Computed values

Task: estimate the r2SCAN+rVV10 result for In5NP2As2 (R3m).
Answer: calculated energy of the lowest unoccupied state relative to the highest occupied state 0.000 eV

Q: What does GGA-PBE give for a neutral Ni-on-Si antisite (site 3 of 4) in PtNi3Si4 (Pmc21) (32-atom cell)?
A: The average outward movement of the atoms coordinating the defect site is 0.035 Å and the maximum atomic displacement in the host lattice is 0.209 Å.